an independent-particle absorption spectrum (r²SCAN, shifted to HSE06's gap) gives Cl$_4$In$_2$MgO$_2$ (C2/m) (gap: HSE06, wavelength: 589, thickness: 500) a calculated absorption onset offset E$_{onset}$ − E$_g$ of 0.16 eV, a spread in the absorption edge across light polarizations of 0.18 eV, an absorption coefficient at 589 nm of 0.00 per μm, a theoretical maximum solar cell efficiency for a film 500 nm thick of 0.0 %, a refractive index at 589 nm of 1.85 and a Δn(589 nm) of 0.059.
an independent-particle absorption spectrum (r²SCAN, shifted to HSE06's gap) predicts that Cd$_7$LiO$_{32}$PdRh$_{15}$ (Cm) (gap: HSE06, wavelength: 589, thickness: 500) has a calculated absorption onset offset E$_{onset}$ − E$_g$ of 0.18 eV, a refractive index at 589 nm of 2.85 and a Δn(589 nm) of 0.149.
an independent-particle absorption spectrum (r²SCAN, shifted to G0W0's gap) predicts that Na3Al2(PO4)3 (C2/c) (gap: G0W0, wavelength: 193, thickness: 500) has a calculated absorption onset offset E$_{onset}$ − E$_g$ of 1.38 eV, a refractive index at 193 nm of 1.59 and a Δn(193 nm) of 0.006.